First-principles data

Crystal & System & Theory & Wiberg bond order between gold and the coordinating oxygen of the ligand & Bond order between gold and coordinated OH⁻ from Wiberg analysis & min. Au–O(aqua) Wiberg bond order (WBO) & Maximum Au–OH₂ Wiberg bond index \\
\hline
monocation [Au(NO$_3$)(OH)(H$_2$O)$_2$]⁺ in water solution & square planar, singlet, ligand bound by 1 O; ligand, in any protonation state: nitrate & ωB97M-V/SMD//B3LYP-D4 with no outer waters & 0.45 & 0.62 & 0.27 & 0.33 \\